Simulation summary

Q: What does r²SCAN on HSE06 geometries give for a complex of an yttrium dopant on an aluminum site and a chlorine dopant on an oxygen site in corundum (Al2O3) (charge 0, spin 1/2, about C1 symmetry, nucleus: O with 3 Al at 1.79 to 1.90 Å and 1 Y at 2.09 Å, 2.09 Å from the atom with the most spin) (remark: this charge is never the stable one)?
A: The ¹⁷O NQCC is 3.20 MHz and the N↑ − N↓ in the atom's Voronoi cell is 0.045 electrons.

Q: What does PBEsol on HSE06 geometries give for a complex of a titanium dopant on an aluminum site and a carbon dopant on a nitrogen site in wurtzite AlN (charge +1, spin 1/2, about C3v symmetry, nucleus: Al with 4 N at 1.89 to 1.90 Å, 2.97 Å from the atom with the most spin) (remark: the isotropic part lacks core polarization)?
A: The isotropic hyperfine parameter a for ²⁷Al is 11.3 MHz and the axial part b of the aluminum-27 hyperfine interaction (A∥ = A_iso + 2b) is 0.48 MHz.

Q: What does DFT-r2SCAN give for a complex of a carbon dopant on an oxygen site and a barium dopant on a hafnium site in monoclinic HfO2 (charge state +2, at the O site coordinated by 3 Hf at 2.04–2.14 Å) (remark: such values missed their lab check, which had only other elements; the frozen core may make Hf's shifts 10 to 20% too large)?
A: The Hf 4f initial-state CLS (binding-energy scale, perfect-crystal reference) of one atom at a distance of 2.4 Å from the defect centre is 0.49 eV, the Hf 4f initial-state CLS (binding-energy scale, perfect-crystal reference) of one atom at a distance of 2.6 Å from the defect centre is 0.45 eV and the Hf 4f initial-state CLS (binding-energy scale, perfect-crystal reference) of one atom at a distance of 3.4 Å from the defect centre is 0.66 eV.

Task: estimate the DFT-r2SCAN result for an O atom (bonded to 2 In and 1 Ga; 2.69 Å from the defect) at an O vacancy holding one H (charge -1; as H on metal; the missing O was bonded to 2 In and 2 Ga; nearest metals Ga at 1.9 Å, In at 2.1 Å, In at 2.2 Å, Ga at 2.3 Å and Ga at 3.6 Å) in amorphous In-Ga oxide (In:Ga = 1:1) (remark: such values missed their lab check; a learned potential made the glass; metals trap two of the electrons, and in HSE06 such forms are almost never as stable as charge +1; the sign means little, as η is near 1).
Answer: ¹⁷O NMR quadrupolar coupling parameter C_Q 3.65 MHz and EFG asymmetry parameter η 0.91

Task: estimate the r²SCAN + transition-state theory result for H interstitial in amorphous In-Ga-Zn-O (In:Ga:Zn = 4:1:1) (structure 4, 174 atoms per cell) (remark: a learned potential made the glass; the activation energy is too high, to judge by measurements).
Answer: log₁₀(D / cm² s⁻¹) in charge state +1 at 100 °C -19.1

Q: What does r²SCAN+rVV10 give for the reaction Si-O + H2S → Si-SH + H-O of one molecule with one Si-O bond in OSG network (SiCOH) of composition Si22C22O33H66 with as many CH3 groups as silicon atoms (scission of a representative 1.62 Å bond, with 3 O and 1 C around the attacked silicon and 2 Si subtending 148° at the leaving oxygen) (remark: the glass is a bond-switching model)?
A: The ZPVE contribution to the reactant-complex energy (w.r.t. the infinitely separated molecule and glass) is 0.06 eV and the reaction-energy zero-point correction ΔZPE (free gas and pristine glass as reference) is 0.13 eV.

Task: estimate the one-shot HSE06 on r²SCAN+rVV10 orbitals and geometries result for a freestanding (100)-oriented ZrO2 thin film 6 cation layers thick, cut from the ferroelectric orthorhombic Pca2_1 phase (polar c axis, 1×2 lateral cell of 51 Å², no passivation, 1 substitutional Hf on Zr in the first cation layer) (remark: the same calculation in r2SCAN+rVV10 missed its lab check; the doped film is only metastable; the doped film is only metastable with the dopants in the middle).
Answer: segregation energy from the film's middle (negative if favorable) 0.061 eV per Hf

Task: estimate the LAK on r²SCAN geometries result for a Ga atom (neighbours O at 1.89, 1.93, 1.96 and 2.01 Å; H at 1.66 Å; nearest metal Ga at 2.68 Å; 1.66 Å from the defect) at interstitial H (charge -1; as H on metal; nearest metals Ga at 1.7 Å, Ga at 1.9 Å, Ga at 2.8 Å, Ga at 3.2 Å and Ga at 3.3 Å) in amorphous Ga2O3 (a-Ga2O3) (remark: such values missed their lab check; a learned potential made the glass; usually not the lowest form at this charge).
Answer: ⁷¹Ga quadrupolar coupling constant C_Q -16.9 MHz and EFG asymmetry parameter η 0.40